Formula	Symmetry	Method	Remark	Elastic Debye temperature [K]
Sn2TiO4	No. 164	GGA-PBEsol	-	298.9
V5NbC2N4	No. 38	GGA-PBEsol	-	778.0
BaSrCa2Bi2O	No. 107	vdW-DF3-opt2	-	228.1
IrAl7	No. 65	r2SCAN meta-GGA	-	426.5
W2NbIr	No. 40	GGA-PBEsol	-	365.8
YScZr	I4mm	GGA-PBEsol	-	269.8
KNa2BiBr6	No. 146	DFT-LDA	-	115.9
MgIrRhAl	No. 216	GGA-PBEsol	-	441.6
ZrTiGe	No. 129	PET-OMat-S (machine-learned potential)	-	352.0
Cu2CrInO4	No. 12	PET-OMat-S (machine-learned potential)	not the ground state	357.2
Ti3Ru	No. 63	GGA-PBEsol	-	404.1
LiSrP	P4/nmm	GGA-PBEsol	-	379.0
Zr2CoSi2	No. 71	GGA-PBEsol	-	560.0
Ba3CaBiTe2Br	No. 71	PET-OMat-S (machine-learned potential)	-	165.2
RuGe2	No. 140	GGA-PBEsol	-	406.1
Nb2MoRh	Fm-3m	GGA-PBEsol	-	384.5
MgAgCu2	I4/mmm	GGA-PBEsol	-	322.1
Ta2Ru2NiCo3	C2/m	HSE06 hybrid DFT	-	478.0
CdZn3SeTeS2	Pmm2	GGA-PBEsol	-	257.9
Nb2RuNi	No. 123	HSE06 hybrid DFT	-	328.6
Mg2YIn5O2	No. 139	MACE-MPA-0 (machine-learned potential)	-	162.5
MgZnHf4In6	No. 12	SevenNet-0 (machine-learned potential)	-	156.2
Ta3W5	Cmmm	GGA-PBEsol	-	322.8
Hf2ZrTiO8	No. 44	GGA-PBEsol	-	545.9
Cd5S3Te2	No. 5	PET-OMAD-S (machine-learned potential)	-	185.3
InBiTe2	No. 12	HSE06 hybrid DFT	-	120.8
Mg2PbSnS4	P2/m	GGA-PBEsol	-	320.4
CaPbTe2	No. 166	GGA-PBEsol	-	200.2
GeSi3C3Sn	Amm2	PET-OMat-S (machine-learned potential)	-	599.3
MgCu2SiTe4	No. 121	GGA-PBEsol	-	219.8
NbRh2Zn	No. 139	GGA-PBEsol	-	385.1
Zr3B4	Immm	GGA-PBEsol	-	750.1